| Crystal | Space group | Case | Theory | Remark | Result |
|---|---|---|---|---|---|
| SrLaAuO3 | Cmcm | holes | r²SCAN + SOC | - | thermoelectric power (TEP) at 900 K with doping of 1e+18 per cubic centimetre 796 μV/K; thermoelectric power (TEP) at 900 K with doping of 1e+19 per cubic centimetre 597 μV/K; thermoelectric power (TEP) at 900 K with doping of 1e+20 per cubic centimetre 399 μV/K; thermoelectric power (TEP) at 900 K with doping of 1e+21 per cubic centimetre 204 μV/K |
| monoclinic Er(OH)₂Cl | P2₁/m | valence-band holes | r²SCAN + SOC | - | thermoelectric power (TEP) at 900 K with doping of 1e+18 per cubic centimetre 749 μV/K; thermoelectric power (TEP) at 900 K with doping of 1e+19 per cubic centimetre 551 μV/K; thermoelectric power (TEP) at 900 K with doping of 1e+20 per cubic centimetre 355 μV/K; thermoelectric power (TEP) at 900 K with doping of 1e+21 per cubic centimetre 177 μV/K |
| Zn2(PO4)(OH) | P-1 | holes | HSE06 + SOC | - | thermoelectric power (TEP) at 900 K with doping of 1e+18 per cubic centimetre 817 μV/K; thermoelectric power (TEP) at 900 K with doping of 1e+19 per cubic centimetre 618 μV/K; thermoelectric power (TEP) at 900 K with doping of 1e+20 per cubic centimetre 420 μV/K; thermoelectric power (TEP) at 900 K with doping of 1e+21 per cubic centimetre 221 μV/K |
| tetragonal CuGaSiSe₄ | I-4 | n-type conduction | HSE06 + SOC | - | thermoelectric power (TEP) at 900 K with doping of 1e+18 per cubic centimetre -537 μV/K; thermoelectric power (TEP) at 900 K with doping of 1e+19 per cubic centimetre -346 μV/K; thermoelectric power (TEP) at 900 K with doping of 1e+20 per cubic centimetre -197 μV/K; thermoelectric power (TEP) at 900 K with doping of 1e+21 per cubic centimetre -106 μV/K |
| monoclinic sodium calcium sulfate | C2/c | n-type conduction | HSE06 + SOC | - | thermoelectric power (TEP) at 900 K with doping of 1e+18 per cubic centimetre -555 μV/K; thermoelectric power (TEP) at 900 K with doping of 1e+19 per cubic centimetre -358 μV/K; thermoelectric power (TEP) at 900 K with doping of 1e+20 per cubic centimetre -173 μV/K |
| orthorhombic Ba₂Cu₂O₅ | Pna2₁ | n-type conduction | r²SCAN + SOC | The undoped crystal's own electrons and holes change the coefficient by 10 μV/K or more up to 10¹⁸ per cm³ at 900 K, and the second set's often at heavier doping and lower temperature too. Those values hang on the gap, and on giving electrons and holes the same relaxation time. r2SCAN usually makes a gap too narrow. HSE06 gives these bands a gap of 2.54 eV; The electrons are so heavy that they may hop rather than move in bands, which the calculation assumes | thermoelectric power (TEP) at 900 K with doping of 1e+18 per cubic centimetre -636 μV/K; thermoelectric power (TEP) at 900 K with doping of 1e+19 per cubic centimetre -624 μV/K; thermoelectric power (TEP) at 900 K with doping of 1e+20 per cubic centimetre -430 μV/K; thermoelectric power (TEP) at 900 K with doping of 1e+21 per cubic centimetre -232 μV/K |
| chalcopyrite silver gallium selenide | - | valence-band holes | r²SCAN + SOC | The undoped crystal's own electrons and holes change the coefficient by 10 μV/K or more up to 10¹⁸ per cm³ at 900 K, and the second set's often at heavier doping and lower temperature too. Those values hang on the gap, and on giving electrons and holes the same relaxation time. r2SCAN usually makes a gap too narrow. HSE06 gives these bands a gap of 1.37 eV | thermoelectric power (TEP) at 900 K with doping of 1e+18 per cubic centimetre 425 μV/K; thermoelectric power (TEP) at 900 K with doping of 1e+19 per cubic centimetre 501 μV/K; thermoelectric power (TEP) at 900 K with doping of 1e+20 per cubic centimetre 314 μV/K; thermoelectric power (TEP) at 900 K with doping of 1e+21 per cubic centimetre 153 μV/K |
| Mg9Si5 | P63/m | electrons | HSE06 + SOC | - | thermoelectric power (TEP) at 900 K with doping of 1e+18 per cubic centimetre -42 μV/K; thermoelectric power (TEP) at 900 K with doping of 1e+19 per cubic centimetre -94 μV/K; thermoelectric power (TEP) at 900 K with doping of 1e+20 per cubic centimetre -207 μV/K; thermoelectric power (TEP) at 900 K with doping of 1e+21 per cubic centimetre -85 μV/K |